Calculated properties

hexagonal HfC (hafnium carbide) (P6<sub>3</sub>/mmc), at 10 gigapascals
functional: DFT (PBE)
lattice constant a: 3.213 Å
lattice constant c: 5.701 Å
density: 12.41 g/cm³
mean distance to the nearest neighbour: 2.339 Å
mean distance from the Hf site to its 6 nearest neighbours: 2.339 Å
measured: HfC (NaCl type, Fm-3m) at ambient pressure: density 12.67 g/cm³ (X-ray density)